First-principles data

| Crystal | Case | Method | Shortest adsorbate-surface Si(ads)···S(surf) contact (non-bonded) [Å] | Largest Δr(Si–Si) upon adsorption [Å] | Largest adsorption-induced change in Si-H bond length [Å] |
|---|---|---|---|---|---|
| Si2H6 on an isolated monolayer of MoS2 | molecular adsorption, coverage 0.72 nm⁻² | r2SCAN+rVV10 | 3.66 | 0.013 | 0.001 |